Simulation summary

With PET-OMat-S (machine-learned potential), we obtain for a Lu atom occupying an Y lattice site (14-fold site) in hexagonal Y6NiIn2 (P-62m) (1 in 18) a substitution energy E_sub of -0.03 eV.
With DFT-HSE06, we obtain for a Sb atom occupying a Bi lattice site (next to 6 Cu) in trigonal AuCu5Sn4Bi2 (P3m1) (1 in 6) a substitution energy E_sub of -0.24 eV.
Calculations on a Sn atom occupying a Sb lattice site (site 3 of 3) in triclinic Al8As5Sb3 (P1) (1 in 6) with DFT-r2SCAN (remark: doubtful) yield a substitution energy E_sub of 1.37 eV.
Calculations on an Ir atom occupying a Ru lattice site in tetragonal Ca2RuNiGe2 (P-4m2) (1 in 4) with DFT-PBEsol yield a substitution energy E_sub of -0.28 eV.
Calculations on Pb substituting for In (site 2 of 3) in Pt3In2 (P63/mmc) (1 in 16) with r2SCAN+SOC (remark: doubtful: it includes the strain energy of another functional's geometry) yield a substitution energy E_sub of 1.21 eV.
Calculations on Cd substituting for Ge in Cr3Ge (Pm-3n) (1 in 8) with TM yield a substitution energy E_sub of 3.34 eV.
Calculations on a Si atom occupying a P lattice site (site 2 of 2) in rhombohedral In6NP4As (R3) (1 in 8) with DFT-HSE06 (remark: doubtful: it includes the strain energy of another functional's geometry) yield a substitution energy E_sub of 2.21 eV.
With DFT-r2SCAN, we obtain for an In atom occupying a Ti lattice site in Cu3Au-type TiPt3 (1 in 8) (remark: doubtful) a substitution energy E_sub of 1.26 eV.
With PET-OMAD-S (machine-learned potential), we obtain for W substituting for V (site 1 of 2) in CaV3Sb4 (Fmmm) (1 in 12) a substitution energy E_sub of 1.15 eV.
With DFT-HSE06, we obtain for Cd substituting for Pt in A15 V3Pt (Pm-3n) (1 in 8) a substitution energy E_sub of 3.44 eV.
With DFT-PBEsol, we obtain for a Co atom occupying an Au lattice site (site 2 of 3) in tetragonal La2Au4CuGa3 (P-4m2) (1 in 16) a substitution energy E_sub of 1.01 eV.
With AM05, we obtain for an In atom occupying an Al lattice site in tetragonal FeGa4Al (I4/mcm) (1 in 4) (remark: doubtful: it includes the strain energy of another functional's geometry) a substitution energy E_sub of 0.87 eV.
With DFT-r2SCAN, we obtain for a Mg atom occupying an In lattice site (site 3 of 5) in tetragonal Ca3In12Sn (P4/mmm) (1 in 24) a substitution energy E_sub of 0.17 eV.
Calculations on a Ga atom occupying a Ta lattice site in trigonal TaSi2 (tantalum disilicide) (P3_112) (1 in 9) with DFT-PBEsol yield a substitution energy E_sub of 3.94 eV.
Calculations on Si substituting for Ga in W2Rh9Ga (P4/mmm) (1 in 4) with PET-OMAD-S (machine-learned potential) yield a substitution energy E_sub of -0.37 eV.
Calculations on a Bi atom occupying a Sb lattice site (4-fold site) in orthorhombic LaCuPdSb2 (Cmme) (1 in 12) with r2SCAN+SOC (remark: doubtful: it includes the strain energy of another functional's geometry) yield a substitution energy E_sub of 0.45 eV.